Calculated properties

With DFT (PBEsol), we obtain for Pb4Se3Te (C2/m) (remark: doubtful) a harmonic mean of the directional hole effective masses of 0.101 m_e.

With DFT (PBEsol), we obtain for Cd1 Pb1 Se1 Te1 (P3m1) a lowest q = 0 optical phonon frequency ν_opt (minus sign if imaginary) of 17.00 cm^-1.

With DFT (PBE), we obtain for Al1 Li3 Sr1 Te4 (P-43m) a volume per atom of 32 Å³/atom.

With RPBE, we obtain for As1 Hg3 I1 Se4 (P63mc) (at 1.5 GPa) (remark: doubtful: the k-points may have missed a band edge, or a crossing of bands) an average electron effective mass of 0.18 m_e.

Calculations on As2 Ta1 W1 (Pmm2) (-1.2% biaxial strain in the (100) plane) with PET-OMat-S (machine-learned potential) yield a strain energy E_s of 5.207 meV per atom and a direction-averaged in-plane stress σ_ip (positive for tension) of -4.162 GPa.

Calculations on N2 O6 Zn1 (Pa-3) (-1.5% biaxial strain in the (110) plane) with DFT (PBEsol) yield a theoretical lowest direct bandgap of 3.324 eV.

With GW (G₀W₀@PBEsol), we obtain for antifluorite beryllium carbide (-2.25% uniaxial strain along [111]) a theoretical lowest direct bandgap of 5.106 eV.

Calculations on InGaS2 (P-6m2) with GW (G₀W₀@PBE) yield a theoretical bandgap energy of 1.9 eV.